crystal, symmetry, theory, result
Rb2UBr2Cl4, C2/m, r2SCAN+U, U atomic magnetic moment μ(U) 1.89 μB
Ce2HfSe5, Pnma, r2SCAN, heat of formation -1.98 eV/atom